Computed values

r²SCAN shifted to the HSE06 gap + SOC predicts that orthorhombic PbGa₂Se₂S₂ (space group Cccm) has a calculated optical absorption onset relative to E_g of 0.12 eV, a direct-transition absorption onset at α = 10 × 10⁴ cm⁻¹ of 2.83 eV, an absorption coefficient at 589 nm from direct transitions of 0.00 per μm and an ideal PCE at 0.5 μm absorber thickness (direct transitions only) of 9.8 %.
r²SCAN+rVV10 gives tetragonal LiAlBr₄ (space group P-42c) an electron effective mass of 0.42 m₀.
DFT-r2SCAN predicts that cubic Ba₄YSn₃O₁₂ (space group Im-3m) has a relative change in magnetic moment per unit volumetric strain, (dM/M)/(dV/V) of 0.31 and a bulk modulus of elasticity of 143 GPa.
r²SCAN+U predicts that RbW3Cl9 (space group P-3) has an ab-plane effective electron mass of 27 m₀ and an effective mass of electrons along the crystallographic c axis of 14 m₀.
DFT-r2SCAN gives orthorhombic VFeRhPt (space group Pmmm) a net magnetization of 0.43 μB per atom.
r²SCAN+rVV10 gives rhombohedral KLi₂YI₆ (space group R3) an average Bader volume per K atom of 21.9 Å^3, an average Bader volume per Li atom of 4.4 Å^3, an average Bader volume per Y atom of 16.1 Å^3 and an average Bader volume per I atom of 52.9 Å^3.
r²SCAN+rVV10 predicts that rhombohedral ordered LiSn₀.₅Ge₀.₅Br₃ (space group R3) has an average Bader volume per Li atom of 3.9 Å^3, an average Bader volume per Sn atom of 25.9 Å^3, an average Bader volume per Ge atom of 20.4 Å^3 and an average Bader volume per Br atom of 37.7 Å^3.
DFT-r2SCAN gives Rh5IrS8 (space group F-43m) a shear elastic modulus of 26.2 GPa, a Young's modulus of 74.4 GPa, a Poisson's coefficient ν of 0.42, a calculated density of 6.80 g/cm3, a bulk modulus of elasticity of 152 GPa and a universal elastic anisotropy index of 0.34.
DFT-r2SCAN predicts that BaHf(BO3)2 (space group R-3c) has an electron DOS effective mass of 1.4 m₀, a 300 K effective density of conduction-band states N_C of 4.3e+19 cm^-3, an energy separation between the two lowest conduction bands of 0.03 eV, an effective mass (holes) of 3.5 m₀, a hole DOS effective mass of 3.9 m₀ and a N_V (300 K) of 1.9e+20 cm^-3.
DFT-HSE06 gives monoclinic KInPu₂Cl₈ (space group P2/m) a calculated min. direct gap of 2.35 eV.
r²SCAN+U shifted to the HSE06 gap predicts that monoclinic TlMoF₄ (space group C2/c) has a refractive index n (λ → ∞) of 1.78, an electronic dielectric constant of 3.18, a refractive index at 589 nm of 1.82, an optical birefringence (λ → ∞) of 0.033, a birefringence at 589 nm of 0.044 and a ν_d of 28.
DFT-r2SCAN gives orthorhombic La₅Co₅Ga (space group Cmcm) a calculated E_g of 0.00 eV.
r²SCAN+U gives orthorhombic SrCuNi₂F₈ (space group Cmmm) a shear elastic modulus of 27.4 GPa, a Young's modulus of 74.0 GPa, a Poisson's coefficient ν of 0.35, a calculated density of 4.43 g/cm3, a bulk modulus of elasticity of 80.5 GPa and a universal elastic anisotropy index of 5.3.
DFT-r2SCAN gives tetragonal Co₃NiPt₁₂ (space group P4/mmm) a net magnetization of 0.68 μB per atom.
r²SCAN+rVV10 gives triclinic C₁₀H₁₃NO₄ (space group P-1) a calculated E_g of 2.45 eV.
r²SCAN+rVV10 predicts that PdTi2S6 (space group P-1) has an elastic constant C45 of 0.8 GPa, an elastic constant C46 of 2.8 GPa and an elastic constant C56 of 2.3 GPa.
DFT-r2SCAN predicts that Ir4Pt (space group I4/m) has a density of states at the Fermi energy including spin-orbit interaction of 0.98 per eV per atom and an atomization energy per atom with SOC of 6.09 eV/atom.
DFT-HSE06 predicts that Ni2In-type FeNiGe has a calculated E_g of 0.00 eV.
DFT-r2SCAN gives tetragonal SrHfRh₂ (space group P4/mmm) an interband ε_2 at 3 eV of 8.5 and an interband ε_2 at 5 eV of 9.9.
DFT-r2SCAN predicts that cubic CrSbS (space group P2₁3) has a Cr spin moment magnitude (with SOC) of 2.92 Bohr magnetons and a net spin magnetic moment including spin–orbit interaction of 3.00 μB per formula unit.
DFT-r2SCAN predicts that ScHfRhPd (space group F-43m) has an average QTAIM charge of Sc of 1.60 e, an average QTAIM charge of Hf of 1.61 e, an average QTAIM charge of Rh of -1.75 e and an average QTAIM charge of Pd of -1.45 e.
DFT-r2SCAN predicts that tetragonal MgNi₅Al₄ (space group P4/mmm) has a compression modulus of 149 GPa.
r²SCAN+rVV10 gives monoclinic C₂₄H₃₀CdN₄O₁₀S₂ (space group C2) an elastic constant C11 of 72.7 GPa, an elastic constant C12 of 17.3 GPa, an elastic constant C13 of 19.2 GPa, an elastic constant C22 of 31.4 GPa, an elastic constant C23 of 10.5 GPa and an elastic constant C33 of 16.5 GPa.
DFT-r2SCAN gives Ba2AgIn4Al3 (space group P-4m2) a ΔH_f of -0.38 eV/atom.